First-principles data

Q: What does r2SCAN on r2SCAN+rVV10 geometries give for the 6-cation-layer brookite TiO2(100) slab in vacuum (9.2 × 5.4 × 5.1 Å cell setting, +2% equibiaxial strain, adsorbate-free) (remark: not checked against measurements; these methods wrongly put other TiO2 phases below rutile)?
A: The energy relative to the bulk rutile (P42/mnm) phase without strain is 287.1 meV per cation and the energy of the equally strained crystal that it was cut from relative to the bulk rutile (P42/mnm) phase without strain is -10.7 meV per cation.